Simulation summary

compound; symmetry; system; method; result
V2Sn; I4/mmm; (110) surface, 4.6 Å film; LDA; density of states within about 0.2 eV of the Fermi level 1.778 states/eV per atom
InAl2P2Sb; P3m1, No. 156; -; PBEsol; "density of states within about 0.2 eV of the Fermi level 0.154 states/eV per atom; shear modulus (Hill average) 26.04 GPa; Young's modulus (Hill average) 68.59 GPa; elastic constant C11 95.86 GPa; elastic constant C12 42.26 GPa; elastic constant C13 40.64 GPa"
Ba5Sr4Mg (101); P4/mmm, No. 123; 17.2 Å slab; BEEF-vdW; density of states within about 0.2 eV of the Fermi level 1.680 states/eV per atom
Sc5IrNi4; P4/mmm; (101) surface, 9.2 Å film; r²SCAN+rVV10; density of states within about 0.2 eV of the Fermi level 0.674 states/eV per atom
Sc2NiAg (110); P4/mmm, No. 123; 4.5 Å slab; BEEF-vdW; density of states within about 0.2 eV of the Fermi level 1.048 states/eV per atom
Zr3TiN4 (100); I4/mmm, No. 139; 9.0 Å slab; r²SCAN+SOC; density of states within about 0.2 eV of the Fermi level 0.430 states/eV per atom
ZrAg2; I4/mmm, No. 139; -; HSEsol; "density of states within about 0.2 eV of the Fermi level 0.296 states/eV per atom; mean Fermi velocity 2.924 10⁵ m/s"
Zr2AlSi2; C2/c; -; PBEsol; "density of states within about 0.2 eV of the Fermi level 0.447 states/eV per atom; shear modulus (Hill average) 81.69 GPa; Young's modulus (Hill average) 205.5 GPa; Poisson's ratio (Hill average) 0.258; longitudinal speed of sound in a polycrystal 6.884 km/s; transverse speed of sound in a polycrystal 3.933 km/s"
Ru5GeSi4 (110); P4/mmm, No. 123; 4.1 Å slab; r2SCAN; density of states within about 0.2 eV of the Fermi level 0.661 states/eV per atom
CaTcF6 (001); Fm-3m, No. 225; 8.3 Å slab; r2SCAN; density of states within about 0.2 eV of the Fermi level 1.908 states/eV per atom
MnS2 (manganese disulfide); R-3m, No. 166; nanosheet, 4L; vdW-DF2; "density of states within about 0.2 eV of the Fermi level 0.314 states/eV per atom; spin polarisation near the Fermi level -24.79 %; largest spin moment on one atom 2.807 μB"
Ti3Ga; Pmmn, No. 59; -; r2SCAN; density of states within about 0.2 eV of the Fermi level 0.765 states/eV per atom
HfAuN (100); Pmmn, No. 59; 9.2 Å slab; MVS; density of states within about 0.2 eV of the Fermi level 0.198 states/eV per atom
BaAgF6; C2/m; -; r²SCAN+D3(BJ); density of states within about 0.2 eV of the Fermi level 0.399 states/eV per atom
Zr2AgZn6 (11-20); P6/mmm, No. 191; 7.6 Å slab; r2SCAN; density of states within about 0.2 eV of the Fermi level 0.709 states/eV per atom
ZrAuGa; P63mc; (11-20) surface, 8.7 Å film; PBEsol; density of states within about 0.2 eV of the Fermi level 0.813 states/eV per atom
ZnAl3; -; (110)-oriented film, ~8 Å slab cut parallel to {100} of the cubic parent structure, with Ga occupying the outermost Al sites; HSE06; density of states within about 0.2 eV of the Fermi level 0.385 states/eV per atom
Mg4IrRhGe2 (11-20); P-6m2, No. 187; 10.7 Å slab; mTASK; density of states within about 0.2 eV of the Fermi level 0.362 states/eV per atom
W2Mo8Cr (100); C2/m, No. 12; 15.3 Å slab; BEEF-vdW; density of states within about 0.2 eV of the Fermi level 0.802 states/eV per atom
Ti2Au3 (100); P4/nmm, No. 129; 8.4 Å slab; PBEsol; "density of states within about 0.2 eV of the Fermi level 0.980 states/eV per atom; spin polarisation near the Fermi level 19.83 %; largest spin moment on one atom 1.020 μB"
NbMoS3Se; Pm; sheet, 1 layer; r²SCAN+D3(BJ); density of states within about 0.2 eV of the Fermi level 0.529 states/eV per atom
ZrAuIn (11-20); P63mc, No. 186; 6.9 Å slab; r2SCAN; density of states within about 0.2 eV of the Fermi level 0.875 states/eV per atom
Ag7Cu3 (010); Amm2, No. 38; 7.9 Å slab; r2SCAN; density of states within about 0.2 eV of the Fermi level 0.255 states/eV per atom
AgBrCl; Cm; -; optB86b-vdW; "density of states within about 0.2 eV of the Fermi level 0.726 states/eV per atom; mean Fermi velocity 3.228 10⁵ m/s"